Computed values

formula  space group  functional  result
calcium-ferrite-type CaGa2O4  Pnma  PBE0  magnetic moment 0.00 μB per atom
HgGaAlGeAs4  Pc  DFT-r2SCAN  bulk modulus 68 GPa